1. Fr₄K₂I₅Br (space group #12): r²SCAN+D3(BJ) mixing energy relative to Fr₂KI₃ and Fr₂KBr₃ in the P3̄m1 structure 1.377 meV/atom